First-principles data

reaction Rh(acac)(CO)2* + H* → Rh(CO)2* + Hacac* on Rh(211) precovered with 11.2 H per nm², 1.78 nm² cell, Hacac: acetylacetone (enol), acac: acetylacetonate
functional: harmonic transition-state theory on rev-vdW-DF2
remark: this method missed its lab check on clean surfaces' barriers; the barrier may be too low, as DFT didn't follow the whole path; DFT didn't follow the whole path; may be too fast, as any rise to the separated fragments isn't counted
log10 of the forward rate constant in s⁻¹ at 200 °C, per site at unit coverages: 9.3
log10 of the forward rate constant in s⁻¹ at 300 °C, per site at unit coverages: 10.0
log10 of the forward rate constant in s⁻¹ at 400 °C, per site at unit coverages: 10.5

the reaction Al(dmap)I2* → Al(dmap)I* + I* on Al/Ni-terminated NiAl(110), dmap: 1-dimethylamino-2-propoxide
functional: harmonic transition-state theory on optB88-vdW//rev-vdW-DF2
remark: the same calculation in rev-vdW-DF2 missed its lab check on barriers; a bond is so stretched that an adsorbate may be little more than its pieces; the barrier may be too low, as DFT didn't follow the whole path
log10(k$_{f}$/s⁻¹) at 200 °C: 12.3
log10(k$_{f}$/s⁻¹) at 300 °C: 12.3
log10(k$_{f}$/s⁻¹) at 400 °C: 12.3

reaction TiBr4* → TiBr3* + Br* on Al-terminated γ-TiAl(110) precovered with 8.8 CH3 per nm², surface cell area 1.37 nm²
functional: harmonic transition-state theory on rev-vdW-DF2
remark: this method missed its lab check on clean surfaces' barriers; the surface itself rearranges; the layer rearranges into a lower form than its reference; counts from the reactant's rearranged layer; the top may be too high, as its layer is in a higher form than the reactant's; the search may have missed a lower arrangement of the layer; may include a further rebuilding of the surface; the layer is metastable; only an estimate, as no saddle converged; may be too fast, as any rise to the separated fragments isn't counted
log10(k$_{f}$/s⁻¹) at 200 °C: 1.4
log10(k$_{f}$/s⁻¹) at 300 °C: 3.3
log10(k$_{f}$/s⁻¹) at 400 °C: 4.5

the reaction SiH3Cl* → SiH3* + Cl* on Ni-terminated δ-Ni2Si(100) (axes b < a < c) precovered with 2.9 PF3 per nm², 1.05 nm² cell
functional: harmonic transition-state theory on r2SCAN+rVV10//rev-vdW-DF2
remark: the same calculation in rev-vdW-DF2 missed its lab check on clean surfaces' barriers; an adsorbed state may be short-lived; it may split as it lands; the barrier may be too high, as the path starts above the reactants' lowest state; the layer rearranges into a higher form than its reference, and a lower one may exist
log10(k$_{f}$/s⁻¹) at 200 °C: 5.5
log10(k$_{f}$/s⁻¹) at 300 °C: 6.8
log10(k$_{f}$/s⁻¹) at 400 °C: 7.7

surface step Ir(CH$_{2}$CHCH$_{2}$)(CO)$_{3}$* + O* → Ir(CH$_{2}$CCH$_{2}$)(CO)$_{3}$* + OH* on an Ir(211) slab carrying 7.7 preadsorbed O atoms per nm², surface cell area 1.82 nm²
functional: harmonic transition-state theory on r2SCAN+rVV10//rev-vdW-DF2
remark: the same calculation in rev-vdW-DF2 missed its lab check on clean surfaces' barriers; an adsorbed state may be short-lived; it may split as it lands; the barrier may be too high, as the path starts above the reactants' lowest state; may be too fast, as any rise to the separated fragments isn't counted
log10 of the forward rate constant in s⁻¹ at 200 °C, per site at unit coverages: -4.9
log10 of the forward rate constant in s⁻¹ at 300 °C, per site at unit coverages: -1.9
log10 of the forward rate constant in s⁻¹ at 400 °C, per site at unit coverages: 0.2

the reaction MoI4* → MoI3* + I* on Mo(110) precovered with 10.7 Si per nm², 1.12 nm² cell
functional: harmonic transition-state theory on optB88-vdW//rev-vdW-DF2
remark: the same calculation in rev-vdW-DF2 missed its lab check on clean surfaces' barriers; an adsorbed state may be short-lived; may be too fast, as any rise to the separated fragments isn't counted
log10(k$_{f}$/s⁻¹) at 200 °C: 11.9
log10(k$_{f}$/s⁻¹) at 300 °C: 12.0
log10(k$_{f}$/s⁻¹) at 400 °C: 12.1

the reaction Al(C2H5)I* → Al(C2H5)* + I* on Al/Cu-terminated θ-CuAl2(101)
functional: harmonic transition-state theory on rev-vdW-DF2
remark: this method missed its lab check on barriers
log10(k$_{f}$/s⁻¹) at 200 °C: 9.8
log10(k$_{f}$/s⁻¹) at 300 °C: 10.3
log10(k$_{f}$/s⁻¹) at 400 °C: 10.6
log10 of the reverse rate constant in s⁻¹ at 300 °C, per site at unit coverages: 9.0

SiHCl$_{3}$* → SiCl$_{3}$* + H* on Si-terminated NbSi$_{2}$(10-12) with 13.7 Si/nm² preadsorbed, surface cell area 1.53 nm²
functional: harmonic transition-state theory on rev-vdW-DF2
remark: this method missed its lab check on clean surfaces' barriers; the layer has a lower arrangement that the search missed; the surface itself rearranges; may be too fast, as any rise to the separated fragments isn't counted
log10(k$_{f}$/s⁻¹) at 200 °C: 6.3
log10(k$_{f}$/s⁻¹) at 300 °C: 7.3
log10(k$_{f}$/s⁻¹) at 400 °C: 8.1
log₁₀ of the surface reaction probability per collision from the gas phase at 300 °C: -4.7

the reaction SiH2I2* → SiH2I* + I* on Si-terminated tetragonal MoSi2(112) precovered with 2.4 (CH3)3CN per nm², 1.65 nm² cell
functional: harmonic transition-state theory on rev-vdW-DF2
remark: this method missed its lab check on clean surfaces' barriers
log10(k$_{f}$/s⁻¹) at 200 °C: 7.5
log10(k$_{f}$/s⁻¹) at 300 °C: 8.3
log10(k$_{f}$/s⁻¹) at 400 °C: 8.9
log10 of the reverse rate constant in s⁻¹ at 300 °C, per site at unit coverages: -0.1

SiCl$_{4}$* → SiCl$_{3}$* + Cl* on Si-terminated CoSi$_{2}$(111) with 16.1 Si/nm² preadsorbed, surface cell area 1.12 nm²
functional: harmonic transition-state theory on RPBE//rev-vdW-DF2
remark: may be too fast, as any rise to the separated fragments isn't counted; the reactant is unbound in this method, so this means little
log10(k$_{f}$/s⁻¹) at 200 °C: -0.5
log10(k$_{f}$/s⁻¹) at 300 °C: 1.8
log10(k$_{f}$/s⁻¹) at 400 °C: 3.3

reaction Ru(chd)(CO)3* → Ru(chd)(CO)2* + CO* on Ru(10-15) precovered with 5.9 O per nm², 1.69 nm² cell, chd: 1,3-cyclohexadiene
functional: harmonic transition-state theory on rev-vdW-DF2
remark: this method missed its lab check on clean surfaces' barriers; a ligand is bound by another atom than usual; the layer rearranges into a higher form than its reference, and a lower one may exist; an adsorbed state may be short-lived; the search may have missed a lower arrangement of the layer; may be too fast, as any rise to the separated fragments isn't counted
log10(k$_{f}$/s⁻¹) at 200 °C: 12.0
log10(k$_{f}$/s⁻¹) at 300 °C: 12.1
log10(k$_{f}$/s⁻¹) at 400 °C: 12.2

the reaction Ni(CH2CHCH2)(Cp)* → Ni(CH2CHCH2)* + (Cp)* on Si-terminated NiSi2(111) precovered with 5.2 I per nm², 1.15 nm² cell
functional: harmonic transition-state theory on optB88-vdW//rev-vdW-DF2
remark: the same calculation in rev-vdW-DF2 missed its lab check on clean surfaces' barriers; DFT didn't follow the whole path; may be too fast, as any rise to the separated fragments isn't counted
log10(k$_{f}$/s⁻¹) at 200 °C: 2.9
log10(k$_{f}$/s⁻¹) at 300 °C: 4.7
log10(k$_{f}$/s⁻¹) at 400 °C: 5.9

the reaction HBr* → Br* + H* on Si-terminated tetragonal WSi2(112) precovered with 6.4 Br per nm², 1.24 nm² cell
functional: harmonic transition-state theory on optB88-vdW//rev-vdW-DF2
remark: the same calculation in rev-vdW-DF2 missed its lab check on clean surfaces' barriers; the surface itself rearranges; the layer has a lower arrangement that the search missed
log10(k$_{f}$/s⁻¹) at 200 °C: 8.1
log10(k$_{f}$/s⁻¹) at 300 °C: 8.8
log10(k$_{f}$/s⁻¹) at 400 °C: 9.3

Al(CH$_{3}$)$_{3}$* + NiCl$_{2}$* → Al(CH$_{3}$)$_{3}$Cl* + NiCl* on Ni$_{2}$Al$_{3}$(10-11) (Al termination)
functional: harmonic transition-state theory on RPBE//rev-vdW-DF2
remark: further bonds break past the saddle
log10 of the forward rate constant in s⁻¹ at 200 °C, per site at unit coverages: 2.3
log10 of the forward rate constant in s⁻¹ at 300 °C, per site at unit coverages: 3.9
log10 of the forward rate constant in s⁻¹ at 400 °C, per site at unit coverages: 5.1
log10 of the reverse rate constant in s⁻¹ at 300 °C, per site at unit coverages: 3.3

NH$_{3}$* + F* → NH$_{2}$* + HF* step on the (100) surface of HfN with mixed Hf/N termination
functional: harmonic transition-state theory on optB88-vdW//rev-vdW-DF2
remark: the same calculation in rev-vdW-DF2 missed its lab check on barriers; freeing the products takes more than this barrier; the path's real top is probably higher; only an estimate, as no saddle converged; a reactant or product has no intact minimum
log10 of the forward rate constant in s⁻¹ at 200 °C, per site at unit coverages: -5.0
log10 of the forward rate constant in s⁻¹ at 300 °C, per site at unit coverages: -1.9
log10 of the forward rate constant in s⁻¹ at 400 °C, per site at unit coverages: 0.2

the reaction Ni(dmap)2* → Ni(CH3N(CH3)CHCH(CH3)O)(dmap)* + H* on Ni/Si-terminated NiSi(111) precovered with 7.8 Ni per nm², 1.54 nm² cell, dmap: 1-dimethylamino-2-propoxide
functional: harmonic transition-state theory on rev-vdW-DF2
remark: this method missed its lab check on clean surfaces' barriers; may be too fast, as any rise to the separated fragments isn't counted
log10(k$_{f}$/s⁻¹) at 200 °C: -2.4
log10(k$_{f}$/s⁻¹) at 300 °C: 0.3
log10(k$_{f}$/s⁻¹) at 400 °C: 2.2
log₁₀ of the surface reaction probability per collision from the gas phase at 300 °C: 0.0

CH$_{3}$CH(CH$_{3}$)NCCH$_{3}$* → CH$_{3}$CH(CH$_{3}$)NCCH$_{2}$* + H* on η2-CuAl(001) (Al/Cu-terminated, axis convention b < c < a)
functional: harmonic transition-state theory on rev-vdW-DF2
remark: this method missed its lab check on barriers
log10(k$_{f}$/s⁻¹) at 200 °C: 2.5
log10(k$_{f}$/s⁻¹) at 300 °C: 4.2
log10(k$_{f}$/s⁻¹) at 400 °C: 5.4
log10 of the reverse rate constant in s⁻¹ at 300 °C, per site at unit coverages: 5.1

the reaction AlCl3F* → AlCl2F* + Cl* on Al/Ru-terminated RuAl(110)
functional: harmonic transition-state theory on rev-vdW-DF2
remark: this method missed its lab check on barriers
log10(k$_{f}$/s⁻¹) at 200 °C: 10.8
log10(k$_{f}$/s⁻¹) at 300 °C: 11.2
log10(k$_{f}$/s⁻¹) at 400 °C: 11.4
log10 of the reverse rate constant in s⁻¹ at 300 °C, per site at unit coverages: 7.0